{"formula": "Pb2H6Zn", "sg": "P21/c", "xc": "DFT-HSE06", "theoretical Eg [eV]": 1.47}
{"formula": "Ta3HfO8", "sg": "P2/c", "xc": "DFT-HSE06", "theoretical Eg [eV]": 0.00}
{"formula": "Au5Zn", "sg": "P-62m", "case": "-1% strain applied along the [0001] axis", "xc": "TM", "theoretical Eg [eV]": 0.00}
{"formula": "CoGe2 (cobalt digermanide)", "sg": "P42/mnm", "xc": "HSEsol+SOC", "theoretical Eg [eV]": 0.00, "measured": "CoGe2 (phase not stated): band gap 0 eV (metallic, no gap)"}